First-principles data

Formula	System	Theory	Remark	Result
oxygen-assisted abstraction Ir(CH2CHCH2)3* + O* → Ir(CH2CHCH2)2(CH2CCH2)* + OH* on Ir(211) precovered with 7.7 O per nm²	1.82 nm² cell	harmonic transition-state theory on RPBE//rev-vdW-DF2	the surface itself rearranges; the layer rearranges into a higher form than its reference, and a lower one may exist; may be too fast, as any rise to the separated fragments isn't counted	log10 of the site-normalized forward rate constant in s⁻¹ at unit coverages, 200 °C -18.1; log10 of the site-normalized forward rate constant in s⁻¹ at unit coverages, 300 °C -13.1; log10 of the site-normalized forward rate constant in s⁻¹ at unit coverages, 400 °C -9.5
the reaction H2* → 2 H* on Rh(211) precovered with 5.6 Cl per nm²	1.07 nm² cell	harmonic transition-state theory on optB88-vdW//rev-vdW-DF2	the same calculation in rev-vdW-DF2 missed its lab check on clean surfaces' barriers	log10 k_fwd (s⁻¹) at 200 °C 13.0; log10 k_fwd (s⁻¹) at 300 °C 13.0; log10 k_fwd (s⁻¹) at 400 °C 13.0; base-10 logarithm of the per-site reverse rate constant in s⁻¹ at 300 °C and unit coverages 9.4; log10 of the probability of reaction per impinging gas molecule at 300 °C, provided the layer does not block it -0.2